Computed values

compound & space group & system & theory & result \\
\hline
HfMn6Sn4Ge2 & P6/mmm & - & optB86b-vdW & density of states within about 0.4 eV of the Fermi level 0.574 states/eV per atom; spin polarisation near the Fermi level -3.14 %; largest spin moment on one atom 2.171 μB \\
MoVSn$_{2}$Se$_{8}$ & P2/m, no. 10 & at 2 GPa & rev-vdW-DF2 & density of states within about 0.4 eV of the Fermi level 0.566 states/eV per atom \\